* MnAl (space group Pnma): r²SCAN, from the Fermi surface mean intraband plasma frequency 4.70 eV
* NaLiCaI4 (space group No. 62): r²SCAN E_f -1.6 eV per atom